1,2,4-triazole adsorbed on bare Mo(110), coverage 0.89 per nm², intact by vdW-DF2 => shortest N(adsorbate)-Mo(surface) bond length 2.23 Å